DFT results

According to r²SCAN+U, PbCu₂(SeO₃)₂Br₂ (No. 63) has a field gradient Vzz (Se) of -34.8 ×10²¹ V/m², a field gradient's asymmetry (Se) of 0.12, a field gradient Vzz (Br) of 16.1 ×10²¹ V/m², a field gradient's asymmetry (Br) of 0.58, a quadrupole coupling size (Br) of 120 MHz and a highest NQR line (Br) of 63.5 MHz. According to DFT-r2SCAN, HfPdZnIn (No. 216) has a mean Bader charge (Hf) of 1.51 e, a mean Bader charge (Pd) of -1.25 e, a mean Bader charge (Zn) of -0.40 e and a mean Bader charge (In) of 0.14 e. At the r²SCAN shifted to the HSE06 gap level, SrSnF₆ (No. 148) shows a refractive index at long wavelengths of 1.35, an electronic permittivity of 1.82, a refractive index at 589 nm of 1.35, a birefringence at long wavelengths of 0.000, a birefringence at 589 nm of 0.000 and a Abbe number of 92. At the r²SCAN+rVV10 level, Rb₂KHTe (No. 123) shows an electron density of states mass of 0.45 m_e, an effective density of conduction states at 300 K of 7.7e+18 per cm³, a distance to the next conduction band of 0.49 eV, a hole mass of 1.0 m_e, a hole density of states mass of 1.4 m_e and an effective density of valence states at 300 K of 4.1e+19 per cm³. At the r²SCAN+U level, Rb2NpCl8 (C2/m) shows a mean Bader charge (Rb) of 0.90 e, a mean Bader charge (Np) of 2.37 e and a mean Bader charge (Cl) of -0.52 e. At the DFT-r2SCAN level, NaLiCd2Cl6 (R3) shows a field gradient Vzz (Na) of 0.22 ×10²¹ V/m², a field gradient's asymmetry (Na) of 0.00, a quadrupole coupling size (Na) of 0.564 MHz, a highest NQR line (Na) of 0.282 MHz, a field gradient Vzz (Li) of 0.011 ×10²¹ V/m² and a field gradient's asymmetry (Li) of 0.00. According to r²SCAN+U, MgFe2O(PO4)2 (Pnma) has a mean Bader charge (Mg) of 1.80 e, a mean Bader charge (Fe) of 2.00 e, a mean Bader charge (P) of 3.88 e and a mean Bader charge (O) of -1.51 e. At the DFT-r2SCAN level, LaTaRu₂ (No. 123) shows an electrons per atom (filled shells, La 5d) of 2.3, a band centre from the Fermi level (filled shells, La 5d) of -2.14 eV, an electrons per atom (filled shells, La 4f) of 0.3, a band centre from the Fermi level (filled shells, La 4f) of -1.38 eV, an electrons per atom (filled shells, Ta 5d) of 3.6 and a band centre from the Fermi level (filled shells, Ta 5d) of -3.27 eV. At the DFT-r2SCAN level, CoRuRh6 (P4/mmm) shows a log moment slope with log volume of 0.83 and a hydrostatic bulk modulus of 271 GPa. According to DFT-r2SCAN, Na₂BaSi₄ (No. 46) has a formation energy of -0.24 eV/atom. According to DFT-r2SCAN, InGa₃N₄ (No. 156) has a bulk modulus of 176 GPa. At the DFT-r2SCAN level, IrPd3Ga4 (R3) shows a mean interband ε2 from 800 to 2500 nm of 25.